Simulation summary

Crystal & Symmetry & Theory & Result \\
\hline
ordered CaIrIn1.5Al0.5 & Cm, No. 8 & DFT-r2SCAN & Bader volume averaged over Ca sites 14.0 Å³; Bader volume averaged over Ir sites 30.5 Å³; Bader volume averaged over In sites 24.2 Å³; Bader volume averaged over Al sites 11.8 Å³ \\
Mg3Ni2In4 & C2/m & DFT-r2SCAN & Bader volume averaged over Mg sites 7.9 Å³; Bader volume averaged over Ni sites 18.8 Å³; Bader volume averaged over In sites 29.7 Å³ \\
monticellite (calcium magnesium orthosilicate) & - & DFT-r2SCAN & Bader volume averaged over Ca sites 12.0 Å³; Bader volume averaged over Mg sites 4.8 Å³; Bader volume averaged over Si sites 2.9 Å³; Bader volume averaged over O sites 16.3 Å³ \\
mercury uranium bromide (Hg3UBr6) & Pnnm, No. 58 & r2SCAN+rVV10 & Bader volume averaged over Hg sites 32.6 Å³; Bader volume averaged over U sites 18.5 Å³; Bader volume averaged over Br sites 38.0 Å³ \\
SrCl2·6H2O & P321, No. 150 & r2SCAN+rVV10 & Bader volume averaged over Sr sites 16.2 Å³; Bader volume averaged over O sites 18.0 Å³; Bader volume averaged over H sites 2.2 Å³; Bader volume averaged over Cl sites 32.1 Å³ \\
LaCuS2 & P21/c & DFT-r2SCAN & Bader volume averaged over La sites 20.3 Å³; Bader volume averaged over Cu sites 13.2 Å³; Bader volume averaged over S sites 24.7 Å³ \\
thallium scandium chromium selenide (Tl3ScCr2Se6) & C2/m, No. 12 & DFT-r2SCAN & Bader volume averaged over Tl sites 28.7 Å³; Bader volume averaged over Sc sites 10.9 Å³; Bader volume averaged over Cr sites 11.2 Å³; Bader volume averaged over Se sites 29.0 Å³ \\
Fe5Rh2Pt intermetallic & I4/mmm, No. 139 & DFT-r2SCAN & Bader volume averaged over Fe sites 10.8 Å³; Bader volume averaged over Rh sites 16.4 Å³; Bader volume averaged over Pt sites 19.1 Å³ \\